When V4Ni in C2/m ((001)-plane biaxial strain: +3%, cell clamped out of plane) is calculated with DFT-HSE06, the density of states N(E) averaged over approximately E_F ± 0.2 eV is 0.647 states/eV per atom, the E_strained − E_unstrained is 30.49 meV/atom and the average in-plane stress (tensile positive) is 12.40 GPa.

We ran DFT-HSE06 on LiCa2AgBr6 in R3 and found that its lowest zone-centre optic mode frequency (negative when imaginary) is 38.35 cm⁻¹.

When Sr3Ga2O6 in I4/mmm is calculated with DFT-PBEsol, the ΔE_f is -2.5 eV per atom.

We ran HSE06+BSE on rock-salt MgSe in Fm-3m and found that its n at 589 nm including e–h interaction is 2.781. When it is measured, the refractive index is 2.44 (rock salt, at 589 nm).

We ran DFT-HSE06 on CaIrRh in Imma and found that its ΔE_f is -0.5 eV per atom.

When ordered YInSe2.5S0.5 in Cm (-4.5% [001] uniaxial strain, lateral dimensions fixed) is calculated with DD-RSH-CAM, the calculated bandgap energy is 1.5 eV.

When Sr2MnZnO2Se2 in Cm (keeping the Sr2MnZnO2S2 lattice) is calculated with r2SCANh, the largest on-site spin moment is 3.940 μ_B.

When Y2Ga2AlAs5 in R3m is calculated with DFT-r2SCAN (remark: without LO-TO splitting), the maximum zone-center phonon frequency (no LO-TO splitting) is 355 cm⁻¹.